Computed values

compound & space group & system & theory & result \\
\hline
Ta5W3 & R32 & -1% uniaxial strain along [0001] & OFR2 & average DOS within approximately ±0.2 eV of the Fermi level 1.015 states/eV per atom \\
ZnN & F-43m, No. 216 & in the CoN lattice & r²SCAN & average DOS within approximately ±0.2 eV of the Fermi level 0.594 states/eV per atom; Fermi-surface average of vF 5.579 10⁵ m/s \\
CoMoW2 & R-3m, No. 166 & - & r²SCAN & average DOS within approximately ±0.2 eV of the Fermi level 0.738 states/eV per atom; Fermi-surface average of vF 4.946 10⁵ m/s; spin polarization ratio near the Fermi energy 1.27 %; largest local spin magnetic moment μ_spin 1.651 Bohr magnetons \\
Pd4TiGe3 & I4/mmm, No. 139 & - & HSE & average DOS within approximately ±0.2 eV of the Fermi level 0.288 states/eV per atom; Voigt–Reuss–Hill shear modulus 23.92 GPa; VRH Young's modulus 68.13 GPa; elastic modulus C11 206.4 GPa; elastic modulus C12 126.3 GPa; elastic modulus C13 129.2 GPa \\